Formula & Symmetry & Theory & Result \\
\hline
hexagonal SnVS₄ & P6̄m2 & PBE+D3(BJ) & calculated density 4.362 g/cc; average nearest-neighbour interatomic distance 2.484 angstrom; lattice constant a 3.390 angstrom; length of lattice vector c 11.39 angstrom; average distance from the Sn site to its 6 nearest neighbors 2.558 angstrom \\
trigonal TaNbCN & P3m1 & DFT-PBE & elastic stiffness coefficient c13 166.4 GPa; elastic stiffness coefficient c33 617.0 GPa; elastic stiffness coefficient c44 116.0 GPa \\
hexagonal RbFeCl₃ & P6₃/mmc & DFT (r2SCAN) & V/N 25.8 Å^3/atom \\
rhombohedral TiSn₃S₈ & R3̄m & hybrid DFT (HSE06) & theoretical bandgap energy 1.40 eV \\